First-principles data

We ran PET-MAD-S 1.6 (machine-learned potential) on BaSnZnSb₂ (space group Cmc2₁) and found that its enthalpy of formation is -0.5 eV per atom.
We ran rVV10 on VTaCSe₂ (space group P3m1) (+0.75% biaxial strain in the (11-20) plane) and found that its average volume per atom is 17 A^3/atom.
When CuScSi₂O₆ (space group R32) is calculated with HSE (remark: doubtful), the hole effective mass mh* harmonically averaged over directions is 3.355 m_e.
When BaCaS₂ (space group R3̄m) (-0.8% biaxial strain in the (0001) plane) is calculated with WC, the average volume per atom is 27 A^3/atom.
When CaSn₂S₃ (space group I4/mmm) (+0.5% uniaxial strain along [100]) is calculated with r²SCAN, the E_strain is 0.103 meV/atom and the uniaxial stress σ (positive in tension) is 0.387 GPa.
We ran SOGGA on Be2SrAs2 (space group P-3m1) and found that its c13 is 35.07 GPa, its c33 is 151.0 GPa, its c44 is 22.91 GPa, its polycrystalline Poisson's ratio ν (Hill average) is 0.278, its longitudinal wave velocity of the polycrystalline aggregate is 5.161 km s⁻¹ and its transverse wave speed cT in a polycrystalline solid is 2.860 km s⁻¹.
We ran r²SCAN on Rb₂ZrClI₃Br₂ (space group Cm) and found that its maximum zone-centre phonon frequency ω_max of the modelled cell is 298.5 1/cm.
When CsSnGaF₆ (space group P1) (-3.6% uniaxial strain along [001], other dimensions held) is calculated with LDA, the theoretical electronic band gap is 4.4 eV.
We ran GGA-PBEsol on Ba₃La (space group P6̄m2) (on the lattice of Ba3Sr) and found that its average nearest-neighbor distance is 4.112 Å and its mean distance between the lanthanum site and the 12 closest atoms is 4.173 Å.
We ran LDA on MgZrRu₄ (space group F4̄3m) and found that its average DOS within approximately ±0.2 eV of the Fermi level is 1.107 states/eV per atom.
When GeSi₃ (space group P3m1) (+1.2% biaxial strain in the (0001) plane) is calculated with mBEEF, the average volume per atom is 21 A^3/atom.
When In₂Sb (space group P6₃/mmc) is calculated with WC, the average DOS within approximately ±0.4 eV of the Fermi level is 0.400 states/eV per atom.